Computed values

- orthorhombic F4 Mn1 Zn1 (#30): r²SCAN+U elastic constant C44 42.9 GPa, elastic constant C55 23.3 GPa, elastic constant C66 38.8 GPa
- triclinic Cl3 Hg1 Ti1 (#2): HSE06 largest magnitude of the magnetisation integrated over one Ti-centred atomic sphere 0.81 μ_B
- orthorhombic Ba2 Ga1 Zn3 (#69): r2SCAN EFG V_zz (Ga) 1.37 ×10²¹ V/m², asymmetry parameter η of the Ga EFG tensor 0.85, modulus of the gallium nuclear quadrupole coupling e²Qq/h 5.65 MHz, maximum gallium nuclear quadrupole resonance (NQR) frequency 3.15 MHz
- monoclinic Cl2 Cs2 I4 U1 (#12): r²SCAN+U U–Cl nearest-neighbor distance 2.58 Å, U–I nearest-neighbor distance 3.05 Å, Cs–Cl nearest-neighbor distance 3.66 Å
- orthorhombic Au3 In5 Yb2 (#36): r2SCAN Yb 5d PDOS per atom integrated over occupied states 1.9, occupied Yb 5d band centre relative to E_F -3.51 eV, Yb 4f PDOS per atom integrated over occupied states 13.8, occupied Yb 4f band centre relative to E_F -0.30 eV, Au 5d PDOS per atom integrated over occupied states 9.5, occupied Au 5d band centre relative to E_F -5.17 eV
- triclinic C5H8N2O (#2): r²SCAN+rVV10 B_0 14 GPa
- monoclinic Cu8 Ni1 Zn3 (#6): r2SCAN Ni 3d PDOS per atom integrated over occupied states 9.0, occupied Ni 3d band centre relative to E_F -1.64 eV, Cu 3d PDOS per atom integrated over occupied states 9.8, occupied Cu 3d band centre relative to E_F -3.16 eV, Zn 3d PDOS per atom integrated over occupied states 10, occupied Zn 3d band centre relative to E_F -7.80 eV
- rhombohedral Nb1 V2 W2 (#166): r2SCAN ΔE_f -0.02 eV per atom
- Sc2HfIr (Cmcm): r2SCAN CIELAB lightness 77, CIELAB a* -2, b* 6, CIELAB chroma C* 6
- BaCePd2As2 (P-3m1): r2SCAN Pd–As nearest-neighbor distance 2.53 Å, Ce–As nearest-neighbor distance 3.16 Å, Ba–Pd nearest-neighbor distance 3.45 Å
- monoclinic Cu3 K3 Nb2 S8 (#15): r²SCAN+rVV10 shear modulus 11.2 GPa, E 28.4 GPa, Poisson's ratio 0.27, theoretical density 3.20 g/cm³, bulk modulus of elasticity 17.0 GPa, Ranganathan–Ostoja-Starzewski anisotropy index 3.2
- rhombohedral B2 Ba2 Mg1 O6 (#166): r2SCAN B_0 99 GPa
- LaIrAsO (P4/nmm): r2SCAN imaginary dielectric function ε_2 (interband only) at 3 eV 7.3, imaginary dielectric function ε_2 (interband only) at 5 eV 6.3
- Zn3Ga (P21/m): r2SCAN Zn 3d PDOS per atom integrated over occupied states 10, occupied Zn 3d band centre relative to E_F -7.85 eV, Ga 4s PDOS per atom integrated over occupied states 1.5, occupied Ga 4s band centre relative to E_F -6.48 eV, Ga 4p PDOS per atom integrated over occupied states 3.0, occupied Ga 4p band centre relative to E_F -3.91 eV
- monoclinic B8 Bi1 Fe6 O24 Y1 (#3): r²SCAN+U ΔE_f -2.33 eV per atom
- monoclinic Cd1 F3 H1 (#14): r2SCAN electron eff. mass (3° off the (100) normal) 0.43 m_e, m_e*[010] 0.47 m_e, electron effective mass at 3° from the c axis 0.52 m_e
- triclinic Au1 I6 K1 (#2): r²SCAN+rVV10 average electron effective mass 0.78 m_e
- orthorhombic As4 Ba1 Fe4 Na1 (#65): r2SCAN modulus of the barium nuclear quadrupole coupling e²Qq/h 29.1 MHz, maximum barium nuclear quadrupole resonance (NQR) frequency 14.6 MHz, EFG V_zz (Fe) 3.14 ×10²¹ V/m², asymmetry parameter η of the Fe EFG tensor 0.92
- CaNi2Zn3 (P6/mmm): r2SCAN ε_1 at 633 nm -1.9, ε_2 at 633 nm 13
- tetragonal Ca2 Ga4 Ir3 Pd1 (#115): r2SCAN hyperbolic spectral bandwidth Δ(ħω) 0.00 eV, average interband contribution to Im(ε) in the 800–2500 nm range 43
- Li4(O2)9 (P21/c): r2SCAN elastic constant C44 6.2 GPa, elastic constant C55 6.4 GPa, elastic constant C66 1.6 GPa, elastic constant C15 -0.8 GPa, elastic constant C25 -0.7 GPa, elastic constant C35 -0.4 GPa
- monoclinic Eu1 O7 Si2 Y1 (#5), 151Eu Mössbauer spectrum: r2SCAN Eu isomer shift relative to EuF3 1.9 mm/s
- SrBiSe3 (C2/m): r²SCAN+rVV10 theoretical smallest valence-to-conduction band separation at the same k-point 1.42 eV, theoretical SOC-corrected band gap 0.92 eV
- triclinic C14H12O8S4 (#2): r²SCAN with spin–orbit coupling VB spin splitting 0.00 meV, valence-band spin-splitting constant 0.00 eV Å, SOC-induced conduction-band spin splitting 0.00 meV, coefficient α of the linear-in-k spin splitting in the conduction band 0.00 eV Å